Computed values

ErO2ScTe (space group No. 11); r2SCAN shifted to the HSE06 gap; n_∞ 2.45; electronic contribution to the dielectric constant 5.98; refractive index at 589 nm 2.59; double refraction at long wavelengths 0.156; birefringence (λ = 589 nm) 0.207; threshold energy for direct absorption of 1 per micrometer 3.19 eV